First-principles data

Q: What does r2SCAN+rVV10 give for the band of the Mo-Cl stretch of Cl bonded to Mo (mixed with the skeletal bend at Mo bonded to three Cl and two O; the higher in wavenumber of 2 such; 2 modes per cell) at the reacting site after the step O-MoCl4* + H2O → O-MoCl3(OH)* + HCl (earlier: MoCl5 binds at O-H and loses Cl as HCl) on hydroxylated α-Al2O3(0001) surface with 15.3 bridging OH groups per nm² (computational cell 1.4 nm² in area) (remark: the product may have lower forms)?
A: The mean length of the bonds involved in the stretch is 2.324 Å and the Cartesian IFC between the bonded atoms in the bond direction is 10.4 eV/Å².

Task: estimate the r2SCAN on HSE06 geometries result for Ni incorporated on the B sublattice in c-BN (charge -1, spin 1, about Cs symmetry, nucleus: B with 4 N at 1.51 to 1.59 Å, 2.59 Å from the atom with the most spin, mean of 2 alike) (remark: in a test radical the isotropic part was over 25% off the all-electron value).
Answer: isotropic component of the boron-11 hyperfine interaction -2.41 MHz and b(¹¹B) (A∥ = a + 2b) 1.11 MHz

Task: estimate the r2SCAN+rVV10 result for the reaction O-Mn(C5H5)* + H2O + H2O → O-Mn(OH)* + CpH + H2O (co-reactant's ligand exchange; following O-H* + MnCp2 → O-Mn(C5H5)* + CpH; the grafted Mn is bonded to one O and one OH of the surface) on α-cristobalite SiO2(101) with single silanols (one OH per surface Si) at 4.9 per nm² (slab model with a 1.63 nm² lateral cell) (remark: not checked against measurements; the reference surface isn't in its lowest form; the reference surface relaxed to a lower form).
Answer: co-adsorption energy of the two molecules in the initial state, with negative values meaning binding -1.78 eV

Task: estimate the RPBE on r2SCAN geometries result for Ga_Ta in a-Ir45Ta55 (averaged over sites) (remark: the same calculation in r2SCAN missed its lab check; a learned potential made the glass; some hops end in hardly any well; only 2 sites gave a value; sites were chosen for an easy hop of the host's atom).
Answer: activation energy of the vacancy hop relative to that of Ta itself (difference in barriers minus vacancy binding) -0.20 eV

Task: estimate the r2SCAN+rVV10 result for the reaction SnH3* + H* → SnH2* + H2(g) (elimination from an adsorbed fragment; the group's H leaves with the other site's H) at the two atoms of one dimer (Ge-SnH3 and Ge-H) on otherwise H-saturated Ge(001)(2×1) (slab model with a 2.56 nm² lateral cell) (remark: not checked against measurements).
Answer: energy of reaction to the separated products, best of the sites examined 0.81 eV

Task: estimate the B3LYP-D4/C-PCM result for the second transition state in the aqueous cleavage of the Si-Ge bond of Si(GeH3)3-GeH3 (a cluster model of SiGe) by water (helped by NH3) (3 further explicit waters, etchant at 1 mol/L, associative path; at this point: Si-Ge breaks).
Answer: Si–Ge(leaving group) distance 2.767 Å and magnitude of the imaginary wavenumber 98 cm-1

Task: estimate the DFT-LDA result for P21/c HfO2 with 6.25% of the cations replaced by Sr and 12.5% by Ta (zero stress, one Hf26Ta4Sr2O64 special quasirandom structure (SQS)) (remark: not checked against measurements).
Answer: ΔE vs. Pca2_1 -58.6 meV per formula unit

Q: What does r2SCAN+rVV10//rev-vdW-DF2 give for the reaction Ru(chd)(CO)3* + O* → Ru(cyclo[CH2CHCHCHCHCH])(CO)3* + OH* on Ru(10-15) precovered with 5.9 O per nm² (1.69 nm² cell, chd: 1,3-cyclohexadiene) (remark: the same calculation in rev-vdW-DF2 missed its lab check on clean surfaces' barriers; the layer rearranges into a higher form than its reference, and a lower one may exist; the search may have missed a lower arrangement of the layer; it binds differently on the clean surface; the clean surface's cell may differ in width)?
A: The ΔΔE_TS (covered − clean, each vs. gas phase) is 2.30 eV.

Q: What does r2SCAN+rVV10 give for Pca2₁ HfO2 with Y on 6.25% and P on 6.25% of the cation sites (zero stress, one Hf28Y2P2O64 special quasirandom structure (SQS))?
A: The crystallographic density is 9.583 g/cc and the effective polar phonon wavenumber is 266 cm-1.

Q: What does r2SCAN meta-GGA give for the recoil ejection of H from the surface of Si(111) with one H on every top Si atom and 1.7 per nm² of further H added (T = 0 K, cell area A = 1.15 nm², outward recoil ⊥ surface, outermost H bound to 1 surface Si)?
A: The H–Si internuclear separation for the bond holding it to the surface before the recoil is applied is 1.50 Å and the pre-kick Bader charge of the kicked H is -0.61 e.

Q: What does PBEsol (partly with r2SCAN force constants) + T-matrix and Boltzmann transport give for an O interstitial in AlSb (electrically neutral, 1x10^20 defects/cc) (remark: the same calculation in r2SCAN missed its lab check; from a small supercell, whose images affect the defect strongly; rough, as an atom is too loosely held to be harmonic)?
A: The average phonon-defect scattering rate at 0.5 THz is 0.051 ns⁻¹, the average phonon-defect scattering rate at 1 THz is 2.0 ns⁻¹, the average phonon-defect scattering rate at 1.5 THz is 47 ns⁻¹, the average phonon-defect scattering rate at 2 THz is 38 ns⁻¹ and the average phonon-defect scattering rate at 3 THz is 44 ns⁻¹.

Task: estimate the r2SCAN meta-GGA result for the C interstitial near the SiO2/4H-SiC(1-100) interface (1.1 Å into the amorphous SiO2 from interface 1, bonded to 1 C + 1 O at charge +2, bonded to 1 O at charge -2, Fermi level at the VBM of 4H-SiC, against graphite) (remark: one site in one model; includes a wider rearrangement of the stack; not checked against measurements).
Answer: E_f (q = +2) 0.50 eV